DFT results

Task: estimate the r²SCAN + a Boltzmann size-effect model result for PtPb in P63/mmc ((0001) top surface, current along [11-20], single crystal with fully diffuse surfaces) (remark: not checked against measurements; its bulk resistivity comes from a calculation that missed its lab check).
Answer: square-wire resistivity at 295 K (5 nm wide) 31.3 μΩ cm, square-wire resistivity at 295 K (10 nm wide) 22.3 μΩ cm and square-wire resistivity at 295 K (20 nm wide) 17.8 μΩ cm

Q: What does r²SCAN + a Boltzmann size-effect model give for VRh₃ in #221 (J ∥ [001] on (110), single crystal, Fuchs-Sondheimer-type diffuse surfaces with p = 0) (remark: not checked against measurements; its bulk resistivity comes from a calculation that missed its lab check)?
A: The square-wire resistivity at 295 K (5 nm wide) is 30.7 μΩ cm, the square-wire resistivity at 295 K (10 nm wide) is 20.3 μΩ cm and the square-wire resistivity at 295 K (20 nm wide) is 15.0 μΩ cm.

Q: What does r²SCAN + a Boltzmann size-effect model give for LiRuIn₂ in #225 (J ⟂ [11̄0] within the (110) surface plane, single crystal, Fuchs-Sondheimer-type diffuse surfaces with p = 0) (remark: not checked against measurements; its bulk resistivity comes from a calculation that missed its lab check)?
A: The square-wire resistivity at 295 K (5 nm wide) is 33.6 μΩ cm, the square-wire resistivity at 295 K (10 nm wide) is 22.3 μΩ cm and the square-wire resistivity at 295 K (20 nm wide) is 16.6 μΩ cm.

Q: What does PBEsol + a Boltzmann size-effect model give for D022 Al3Ta in I4/mmm (averaged over orientations, single crystal with fully diffuse surfaces, D022 structure) (remark: not checked against measurements; its bulk resistivity comes from a calculation that missed its lab check)?
A: The square-wire resistivity at 295 K (5 nm wide) is 140 μΩ cm, the square-wire resistivity at 295 K (10 nm wide) is 83.8 μΩ cm, the square-wire resistivity at 295 K (20 nm wide) is 54.3 μΩ cm and the square-wire resistivity at 295 K (50 nm wide) is 35.6 μΩ cm.

Q: What does r²SCAN + a Boltzmann size-effect model give for Cu2ScAl in Fm-3m ((110) top surface, current in that plane and perpendicular to [1-10], single crystal with fully diffuse surfaces) (remark: not checked against measurements; its bulk resistivity comes from a calculation that missed its lab check)?
A: The square-wire resistivity at 295 K (5 nm wide) is 26.6 μΩ cm, the square-wire resistivity at 295 K (10 nm wide) is 20.1 μΩ cm and the square-wire resistivity at 295 K (20 nm wide) is 16.7 μΩ cm.

Task: estimate the r²SCAN + a Boltzmann size-effect model result for B27-titanium monoboride (J ∥ [011̄] on (111), single crystal, Fuchs-Sondheimer-type diffuse surfaces with p = 0) (remark: not checked against measurements; its bulk resistivity comes from a calculation that missed its lab check).
Answer: square-wire resistivity at 295 K (5 nm wide) 42.8 μΩ cm, square-wire resistivity at 295 K (10 nm wide) 30.2 μΩ cm and square-wire resistivity at 295 K (20 nm wide) 23.9 μΩ cm

Q: What does r²SCAN + a Boltzmann size-effect model give for NiAs-type rhodium monotelluride (J ∥ [1̄21̄0] on (101̄0), single crystal, Fuchs-Sondheimer-type diffuse surfaces with p = 0) (remark: not checked against measurements; its bulk resistivity comes from a calculation that missed its lab check)?
A: The square-wire resistivity at 295 K (5 nm wide) is 57.3 μΩ cm, the square-wire resistivity at 295 K (10 nm wide) is 41.7 μΩ cm and the square-wire resistivity at 295 K (20 nm wide) is 34.4 μΩ cm.

Q: What does PBEsol + a Boltzmann size-effect model give for MgCu4In in F-43m (averaged over orientations, single crystal with fully diffuse surfaces) (remark: not checked against measurements; its bulk resistivity comes from a calculation that missed its lab check)?
A: The square-wire resistivity at 295 K (5 nm wide) is 26.1 μΩ cm, the square-wire resistivity at 295 K (10 nm wide) is 17.3 μΩ cm, the square-wire resistivity at 295 K (20 nm wide) is 12.8 μΩ cm and the square-wire resistivity at 295 K (50 nm wide) is 10.2 μΩ cm.

Task: estimate the r²SCAN + a Boltzmann size-effect model result for MnP-type nickel monosilicide in #62 (J ⟂ [010] within the (100) surface plane, single crystal, Fuchs-Sondheimer-type diffuse surfaces with p = 0) (remark: not checked against measurements; its bulk resistivity comes from a calculation that missed its lab check).
Answer: square-wire resistivity at 295 K (5 nm wide) 25.7 μΩ cm, square-wire resistivity at 295 K (10 nm wide) 18.3 μΩ cm and square-wire resistivity at 295 K (20 nm wide) 14.1 μΩ cm

Q: What does r²SCAN + a Boltzmann size-effect model give for L12 LaSn3 in Pm-3m ((001) top surface, current in that plane and perpendicular to [100], single crystal with fully diffuse surfaces) (remark: not checked against measurements; its bulk resistivity comes from a calculation that missed its lab check; the lattice has imaginary phonons at 295 K in one or more functionals)?
A: The square-wire resistivity at 295 K (5 nm wide) is 47.0 μΩ cm, the square-wire resistivity at 295 K (10 nm wide) is 36.6 μΩ cm and the square-wire resistivity at 295 K (20 nm wide) is 31.4 μΩ cm.

Task: estimate the PBEsol + a Boltzmann size-effect model result for B2 MgAg in Pm-3m (averaged over orientations, single crystal with fully diffuse surfaces) (remark: not checked against measurements; its bulk resistivity comes from a calculation that missed its lab check).
Answer: square-wire resistivity at 295 K (5 nm wide) 21.6 μΩ cm, square-wire resistivity at 295 K (10 nm wide) 12.7 μΩ cm, square-wire resistivity at 295 K (20 nm wide) 8.13 μΩ cm and square-wire resistivity at 295 K (50 nm wide) 5.37 μΩ cm

Task: estimate the r²SCAN + a Boltzmann size-effect model result for CrB-type yttrium monosilicide (J ⟂ [001] within the (100) surface plane, single crystal, Fuchs-Sondheimer-type diffuse surfaces with p = 0) (remark: not checked against measurements; its bulk resistivity comes from a calculation that missed its lab check).
Answer: square-wire resistivity at 295 K (5 nm wide) 125 μΩ cm, square-wire resistivity at 295 K (10 nm wide) 79.0 μΩ cm and square-wire resistivity at 295 K (20 nm wide) 56.7 μΩ cm

Task: estimate the RPBE + a Boltzmann size-effect model result for half-Heusler MgNiBi (grain-boundary-free, perfectly rough surfaces (p = 0), orientationally averaged) (remark: not checked against measurements; its bulk resistivity comes from a calculation that missed its lab check).
Answer: square-wire resistivity at 295 K (5 nm wide) 35.7 μΩ cm, square-wire resistivity at 295 K (10 nm wide) 23.4 μΩ cm, square-wire resistivity at 295 K (20 nm wide) 17.2 μΩ cm and square-wire resistivity at 295 K (50 nm wide) 13.5 μΩ cm

Q: What does r²SCAN + a Boltzmann size-effect model give for Ta₃B₂ in #127 (grain-boundary-free, perfectly rough surfaces (p = 0), orientationally averaged) (remark: not checked against measurements; its bulk resistivity comes from a calculation that missed its lab check)?
A: The square-wire resistivity at 295 K (5 nm wide) is 41.0 μΩ cm, the square-wire resistivity at 295 K (10 nm wide) is 25.3 μΩ cm, the square-wire resistivity at 295 K (20 nm wide) is 17.2 μΩ cm and the square-wire resistivity at 295 K (50 nm wide) is 12.4 μΩ cm.

Task: estimate the r²SCAN + a Boltzmann size-effect model result for CsCl-type ScAl (J ∥ [100] on (001), single crystal, Fuchs-Sondheimer-type diffuse surfaces with p = 0) (remark: not checked against measurements; its bulk resistivity comes from a calculation that missed its lab check).
Answer: square-wire resistivity at 295 K (5 nm wide) 52.7 μΩ cm, square-wire resistivity at 295 K (10 nm wide) 33.2 μΩ cm and square-wire resistivity at 295 K (20 nm wide) 23.4 μΩ cm

Task: estimate the r²SCAN + a Boltzmann size-effect model result for Sc3MgRu2 in P4/mmm (averaged over orientations, single crystal with fully diffuse surfaces) (remark: not checked against measurements; its bulk resistivity comes from a calculation that missed its lab check).
Answer: square-wire resistivity at 295 K (5 nm wide) 38.3 μΩ cm, square-wire resistivity at 295 K (10 nm wide) 24.8 μΩ cm, square-wire resistivity at 295 K (20 nm wide) 18.0 μΩ cm and square-wire resistivity at 295 K (50 nm wide) 14.1 μΩ cm

Task: estimate the r²SCAN + a Boltzmann size-effect model result for 4H-silver (J ⟂ [1̄21̄0] within the (101̄1) surface plane, single crystal, Fuchs-Sondheimer-type diffuse surfaces with p = 0) (remark: not checked against measurements).
Answer: square-wire resistivity at 295 K (5 nm wide) 22.2 μΩ cm, square-wire resistivity at 295 K (10 nm wide) 11.9 μΩ cm and square-wire resistivity at 295 K (20 nm wide) 6.72 μΩ cm

Q: What does r²SCAN + a Boltzmann size-effect model give for D022 VNi₃ (J ⟂ [11̄0] within the (111) surface plane, single crystal, Fuchs-Sondheimer-type diffuse surfaces with p = 0) (remark: not checked against measurements; its bulk resistivity comes from a calculation that missed its lab check)?
A: The square-wire resistivity at 295 K (5 nm wide) is 34.3 μΩ cm, the square-wire resistivity at 295 K (10 nm wide) is 23.3 μΩ cm and the square-wire resistivity at 295 K (20 nm wide) is 17.8 μΩ cm.

Q: What does r²SCAN + a Boltzmann size-effect model give for 6R-CaSi2 in R-3m ((11-20) top surface, current along [1-100], single crystal with fully diffuse surfaces) (remark: not checked against measurements; its bulk resistivity comes from a calculation that missed its lab check)?
A: The square-wire resistivity at 295 K (5 nm wide) is 84.9 μΩ cm, the square-wire resistivity at 295 K (10 nm wide) is 56.4 μΩ cm and the square-wire resistivity at 295 K (20 nm wide) is 41.6 μΩ cm.

Task: estimate the r²SCAN + a Boltzmann size-effect model result for face-centered cubic rhodium (grain-boundary-free, perfectly rough surfaces (p = 0), orientationally averaged) (remark: not checked against measurements).
Answer: square-wire resistivity at 295 K (5 nm wide) 10.8 μΩ cm, square-wire resistivity at 295 K (10 nm wide) 7.57 μΩ cm, square-wire resistivity at 295 K (20 nm wide) 5.96 μΩ cm and square-wire resistivity at 295 K (50 nm wide) 5.05 μΩ cm

Q: What does r²SCAN + a Boltzmann size-effect model give for B32 lithium aluminide (J ∥ [101̄] on (111), single crystal, Fuchs-Sondheimer-type diffuse surfaces with p = 0) (remark: not checked against measurements; its bulk resistivity comes from a calculation that missed its lab check)?
A: The square-wire resistivity at 295 K (5 nm wide) is 119 μΩ cm, the square-wire resistivity at 295 K (10 nm wide) is 80.7 μΩ cm and the square-wire resistivity at 295 K (20 nm wide) is 59.9 μΩ cm.

Q: What does PBEsol + a Boltzmann size-effect model give for bct indium (grain-boundary-free, perfectly rough surfaces (p = 0), orientationally averaged) (remark: not checked against measurements)?
A: The square-wire resistivity at 295 K (5 nm wide) is 21.6 μΩ cm, the square-wire resistivity at 295 K (10 nm wide) is 14.1 μΩ cm, the square-wire resistivity at 295 K (20 nm wide) is 10.4 μΩ cm and the square-wire resistivity at 295 K (50 nm wide) is 8.28 μΩ cm.

Q: What does RPBE + a Boltzmann size-effect model give for V (vanadium) in #229 (grain-boundary-free, perfectly rough surfaces (p = 0), orientationally averaged) (remark: not checked against measurements; the mean free path is too short for Boltzmann transport to be reliable)?
A: The square-wire resistivity at 295 K (5 nm wide) is 32.3 μΩ cm, the square-wire resistivity at 295 K (10 nm wide) is 28.9 μΩ cm, the square-wire resistivity at 295 K (20 nm wide) is 27.2 μΩ cm and the square-wire resistivity at 295 K (50 nm wide) is 26.3 μΩ cm.

Q: What does r²SCAN + a Boltzmann size-effect model give for Pt₅AgSi in #123 (J ∥ [11̄0] on (111), single crystal, Fuchs-Sondheimer-type diffuse surfaces with p = 0) (remark: not checked against measurements; its bulk resistivity comes from a calculation that missed its lab check)?
A: The square-wire resistivity at 295 K (5 nm wide) is 26.1 μΩ cm, the square-wire resistivity at 295 K (10 nm wide) is 19.4 μΩ cm and the square-wire resistivity at 295 K (20 nm wide) is 15.9 μΩ cm.

Task: estimate the PBEsol + a Boltzmann size-effect model result for α-titanium (J ∥ [0001] on (112̄0), single crystal, Fuchs-Sondheimer-type diffuse surfaces with p = 0) (remark: not checked against measurements; the lattice has imaginary phonons at 295 K in one or more functionals).
Answer: square-wire resistivity at 295 K (5 nm wide) 70.6 μΩ cm, square-wire resistivity at 295 K (10 nm wide) 58.5 μΩ cm and square-wire resistivity at 295 K (20 nm wide) 52.7 μΩ cm

Task: estimate the r²SCAN + a Boltzmann size-effect model result for ScNi₂In in #225 (J ∥ [11̄0] on (110), single crystal, Fuchs-Sondheimer-type diffuse surfaces with p = 0) (remark: not checked against measurements; its bulk resistivity comes from a calculation that missed its lab check).
Answer: square-wire resistivity at 295 K (5 nm wide) 35.7 μΩ cm, square-wire resistivity at 295 K (10 nm wide) 24.6 μΩ cm and square-wire resistivity at 295 K (20 nm wide) 19.3 μΩ cm

Q: What does r²SCAN + a Boltzmann size-effect model give for LaNi2Si in R-3m ((10-10) top surface, current in that plane and perpendicular to [-12-10], single crystal with fully diffuse surfaces) (remark: not checked against measurements; its bulk resistivity comes from a calculation that missed its lab check)?
A: The square-wire resistivity at 295 K (5 nm wide) is 90.2 μΩ cm, the square-wire resistivity at 295 K (10 nm wide) is 70.0 μΩ cm and the square-wire resistivity at 295 K (20 nm wide) is 58.3 μΩ cm.

Q: What does r²SCAN with spin–orbit coupling + a Boltzmann size-effect model give for NbS in P-6m2 (averaged over orientations, single crystal with fully diffuse surfaces) (remark: not checked against measurements; its bulk resistivity comes from a calculation that missed its lab check)?
A: The square-wire resistivity at 295 K (5 nm wide) is 36.7 μΩ cm, the square-wire resistivity at 295 K (10 nm wide) is 27.9 μΩ cm, the square-wire resistivity at 295 K (20 nm wide) is 23.7 μΩ cm and the square-wire resistivity at 295 K (50 nm wide) is 21.3 μΩ cm.

Task: estimate the r²SCAN + a Boltzmann size-effect model result for CrB-type NbB in Cmcm ((010) top surface, current in that plane and perpendicular to [001], single crystal with fully diffuse surfaces) (remark: not checked against measurements; its bulk resistivity comes from a calculation that missed its lab check).
Answer: square-wire resistivity at 295 K (5 nm wide) 61.0 μΩ cm, square-wire resistivity at 295 K (10 nm wide) 36.6 μΩ cm and square-wire resistivity at 295 K (20 nm wide) 24.2 μΩ cm

Task: estimate the r²SCAN + a Boltzmann size-effect model result for Pt2CuIn in P4/mmm ((111) top surface, current along [10-1], single crystal with fully diffuse surfaces) (remark: not checked against measurements; its bulk resistivity comes from a calculation that missed its lab check).
Answer: square-wire resistivity at 295 K (5 nm wide) 37.9 μΩ cm, square-wire resistivity at 295 K (10 nm wide) 22.4 μΩ cm and square-wire resistivity at 295 K (20 nm wide) 14.6 μΩ cm

Q: What does r²SCAN + a Boltzmann size-effect model give for LaOs₂Si₂ in #139 (J ∥ [11̄1] on (110), single crystal, Fuchs-Sondheimer-type diffuse surfaces with p = 0) (remark: not checked against measurements; its bulk resistivity comes from a calculation that missed its lab check)?
A: The square-wire resistivity at 295 K (5 nm wide) is 38.8 μΩ cm, the square-wire resistivity at 295 K (10 nm wide) is 26.7 μΩ cm and the square-wire resistivity at 295 K (20 nm wide) is 20.8 μΩ cm.

Task: estimate the r²SCAN + a Boltzmann size-effect model result for B11 TiCu (J ∥ [11̄0] on (110), single crystal, Fuchs-Sondheimer-type diffuse surfaces with p = 0) (remark: not checked against measurements; its bulk resistivity comes from a calculation that missed its lab check).
Answer: square-wire resistivity at 295 K (5 nm wide) 30.4 μΩ cm, square-wire resistivity at 295 K (10 nm wide) 23.3 μΩ cm and square-wire resistivity at 295 K (20 nm wide) 19.6 μΩ cm